DFT results

1. vanadium telluride (VTe4) (space group C2/c): r2SCAN+D3(BJ) density ρ 5.946 g/cc, mean nearest-neighbour distance 2.707 Å, cell parameter a 14.56 Å, b-axis lattice constant 11.92 Å, cell parameter along the c axis 7.580 Å, β (conventional cell) 107.5 °